[PBE] β-gallium(III) nitride, (1 1 0) surface, 11.3 Å thick: conduction band minimum below the vacuum level = 4.32 eV [expt.: GaN (wurtzite, P63mc): electron affinity = 4.1 eV (298 K)]
[MACE-MPA-0 (machine-learned potential)] NGO (space group R-3c, rhombohedral): formation energy from the elements = -2.78 eV/atom
[LDA] TaWSe₄ (space group P-6m2, hexagonal), Br_Se center (next to 3 Ta), on 1 of 16 sublattice sites: average DOS within approximately ±0.4 eV of the Fermi level = 0.255 states/eV per atom
[PBEsol] MgNb₂O₅ (space group Cmcm, orthorhombic), (0 0 1) surface, 14.7 Å thick: average DOS within approximately ±0.2 eV of the Fermi level = 0.283 states/eV per atom
[PBE] Sc₂AlN₃ (space group Cmc2₁, orthorhombic): theoretical band-gap energy = 0.83 eV
[PBE] Ni₂GeSi (space group Pmc2₁, orthorhombic): volume per atom = 13.0 Å³/atom
[r2SCAN] HfZrN₂ (space group P-1, triclinic): average DOS within approximately ±0.4 eV of the Fermi level = 0.303 states/eV per atom
[PBE+D3(BJ)] Ta2WS6 (space group Cm): volume per atom = 18.1 Å³/atom
[r2SCAN] Ga₂CO (space group R3m, rhombohedral), (11-20) surface, 9.9 Å thick: theoretical band-gap energy = 0.21 eV
[PBE] GaAlN₂ (space group R3m, rhombohedral), (11-20) surface, 7.9 Å thick: ⟨dNN⟩ = 1.870 Å, slab thickness between the outermost nuclei = 6.477 Å, min. internuclear distance = 1.801 Å
[PBE+D3] InAlN2 (space group Pna21), (010) surface, 13.3 Å film: conduction band minimum below the vacuum level = 4.20 eV
[SevenNet-l3i5 (machine-learned potential)] NiCu₂ (space group Fm-3m, cubic), (1 1 1) surface, 9.5 Å thick: surface energy γ = 1.07 J/m2
[LDA] InGaAl₄P₆ (space group P3m1, trigonal): bulk modulus = 85 GPa
[PBE+D3] beta-trisilicon tetranitride (space group P6₃/m, hexagonal), neutral V_Si center, 28-atom simulation cell, N-rich chemical potentials (remark: doubtful: it includes the strain energy of another functional's geometry): defect formation enthalpy ΔHf = 8.30 eV
[r2SCAN] cubic diamond (carbon), (1 1 1) surface, hydrogen-terminated film, 10.3 Å thick: ionization potential (IP) = 3.60 eV
[PBEsol] Cd₂SSe (space group P3m1, trigonal): cell parameter a = 4.217 Å, c lattice constant = 13.76 Å
[MACE-MPA-0 (machine-learned potential)] CuInSnGeO₆ (space group R3, rhombohedral): GH = 46.60 GPa, VRH Young's modulus = 124.3 GPa, C11 = 265.2 GPa, C12 = 132.2 GPa, C13 = 74.05 GPa, C33 = 132.3 GPa
[PBE] Sc₄InGaAl₂O₁₂ (space group R3, rhombohedral): theoretical band-gap energy = 3.71 eV
[PBE] HfZrSe₄ (space group Pc, monoclinic): avg. distance from Zr to its 7 NNs = 2.774 Å
[MACE-MPA-0 (machine-learned potential)] Ni₄GeSi₃ (space group Pmm2, orthorhombic) (remark: doubtful: it relaxed to a cell whose proportions differ from the given one's by over 8%): volume per atom = 12.0 Å³/atom
[PBE] Au₃AgIn (space group P3m1, trigonal), neutral V_Ag center, 30 atoms per supercell: average DOS within approximately ±0.4 eV of the Fermi level = 0.292 states/eV per atom
[HSE06@PBE] Ga2AlAs3 (space group Imm2): theoretical band-gap energy = 1.70 eV
[r2SCAN] ScGeBiTe₄ (space group R3m, rhombohedral): theoretical band-gap energy = 0.84 eV
[PBEsol] palladium monosilicide (space group P2₁3, cubic), Sn_Si center, on 1 of 16 sublattice sites: average DOS within approximately ±0.4 eV of the Fermi level = 0.381 states/eV per atom